Pb2Cl3F (space group C2/m)
functional: r2SCAN+rVV10
mh at 3° to [001]: 1.5 m_e
mh* (∥ b): 3.0 m_e
hole effective mass at 3° from the a* axis: 6.4 m_e